Calculated properties

When yttrium hafnium molybdenum oxide (Y$_{2}$Hf$_{2}$Mo$_{7}$O$_{28}$) (C2/c) is calculated with HSE06, the theoretical bandgap is 4.70 eV.